Computed values

Crystal & System & Method & Remark & Harmonic frequency [cm⁻¹] & Wavenumber ν̃ in the harmonic approximation (Si-30 replacing Si-28 on the defect's Si site) [cm⁻¹] & Harmonic LVM frequency with one ¹⁶O located 1.64 Å from the defect Si replaced by ¹⁸O [cm⁻¹] \\
\hline
m-HfO2 & Si–Y defect pair (Si_Hf–Y_Hf), charge -1, C1 symmetry, local vibrational mode: the 2nd highest of 3, mainly a stretch of O-Si & r2SCAN & its lab check passed, but had no case like this; the structure may be metastable in r2SCAN & 908 & 901 & 881 \\